First-principles data

manganese cobalt iridium silicide MnCoIrSi (space group F-43m), (331) facet / r2SCAN / surface energy σ 2.23 J m⁻²